Simulation summary

PBEsol at r2SCAN's lattice gives a nitrogen interstitial in 4H-SiC (4H polytype, charge -1, C1 symmetry, local vibrational mode: the highest of 2, an asymmetric C-N-Si stretch) a harmonic wavenumber ν̃ of 1309 cm^-1.